Calculated properties

O8Pb3Sb2 (space group C2/m, No. 12) ((001) in-plane biaxial strain of +1.5%) was studied in r²SCAN+rVV10, where its direction-averaged hole mass m_h (harmonic mean) equals 1.382 m_0, its ΔE vs. the undeformed cell equals 1.389 meV atom⁻¹ and its avg. in-plane stress (+ = tension) equals 1.074 GPa.